Computed values

## amorphous Ga-Zn-O with Ga:Zn = 1:2, O atom (bonded to 4 Zn; 2.66 Å from the defect) at interstitial H (charge +1; as a hydroxyl; nearest metals Ga at 2.5 Å, Zn at 2.6 Å, Zn at 2.7 Å, Ga at 2.8 Å and Zn at 3.0 Å)
LAK on r2SCAN geometries results
remark: such values missed their lab check; a learned potential made the glass; includes a lasting rearrangement of the glass
NQCC C_Q for ¹⁷O: -1.81 MHz

## amorphous In-Ga-O with In:Ga = 1:2, Ga atom (bonded to 4 O; 3.58 Å from the defect) at an O vacancy (charge +2; the missing O was bonded to 1 In and 2 Ga; nearest metals Ga at 1.8 Å, In at 2.1 Å, Ga at 2.6 Å, Ga at 3.2 Å and In at 3.3 Å)
LAK on r2SCAN geometries results
remark: such values missed their lab check; a learned potential made the glass; includes a lasting rearrangement of the glass
gallium-71 quadrupolar coupling C_Q: 17.0 MHz

## hexagonal 2H-WS2 (P63/mmc) with S sites 2.08% occupied by Sb (7.7×10²⁰ dopants/cm³), periodically doped bulk layered solid, neutral dopants, cell held at the pristine r2SCAN+rVV10 size and shape, no spin-orbit interaction
HSE06 on r2SCAN+rVV10 geometries results
remark: this method missed its lab check
calculated doping-induced band gap change between the host-like band edges: -0.112 eV

## Ir(111)-(2×2) with 0.25 ML of O in fcc sites, C atom (bonded to 3 H and Al) of intact adsorbed AlMeCl2, adsorbed at an areal density of 0.98/nm²
r2SCAN on r2SCAN+rVV10 geometries results
remark: at best metastable, as a reacted form is lower
atoms-in-molecules (AIM) charge on C in the ground state: -0.72 e
Bader charge on C in the core-hole state, including the charge of the hole: -1.36 e
adsorbate Bader electron gain in the core-hole state (overstates charge transfer): 0.27

## monoclinic hafnium oxide in P2_1/c, copper at an interstitial site, +1 charge state, 1 × 10²⁰ defects per cm³, excluding phonon scattering by free carriers
r2SCAN + T-matrix and Boltzmann transport results
remark: this method missed its lab check on dopants that give free carriers; the defect's scattering is probably a little low; the host's anharmonic force constants fit less well than usual
average phonon-defect scattering rate at 1.5 THz: 68 ns⁻¹
average phonon-defect scattering rate at 2 THz: 6.9 ns⁻¹
average phonon-defect scattering rate at 3 THz: 30 ns⁻¹
average phonon-defect scattering rate at 4 THz: 50 ns⁻¹
average phonon-defect scattering rate at 6 THz: 78 ns⁻¹
average phonon-defect scattering rate at 8 THz: 65 ns⁻¹

## bilayer of BiTeBr (Te-Bi-Br from the bottom) on BiTeBr (Br-Bi-Te from the bottom) in AcB CaB stacking, anion positions in capital letters, lowest atomic plane first
optB86b-vdW results
remark: not checked against measurements
potential step ΔV (upper minus lower vacuum): -44.4 mV
in-plane rigid-layer mode frequency: 14.0 cm⁻¹
rigid-layer breathing mode frequency: 23.4 cm⁻¹
atom-averaged electrostatic potential of the upper layer minus that of the lower layer: -45.2 mV

## amorphous Ga-Zn-O with Ga:Zn = 1:5, O atom (bonded to 4 Zn; 3.70 Å from the defect) at interstitial H (charge +1; as a hydroxyl; nearest metals Zn at 2.3 Å, Zn at 2.4 Å, Zn at 2.4 Å, Ga at 2.6 Å and Zn at 3.1 Å)
LAK on r2SCAN geometries results
remark: such values missed their lab check; a learned potential made the glass; includes a lasting rearrangement of the glass
NQCC C_Q for ¹⁷O: -1.33 MHz

## amorphous In2O3, O atom (bonded to 4 In; 3.92 Å from the defect) at an O vacancy holding one H (charge +1; as H on metal; the missing O was bonded to 4 In; nearest metals In at 2.0 Å, In at 2.3 Å, In at 2.4 Å, In at 2.8 Å and In at 4.0 Å)
HSE06 on r2SCAN geometries results
remark: such values missed their lab check; a learned potential made the glass
NQCC C_Q for ¹⁷O: -4.49 MHz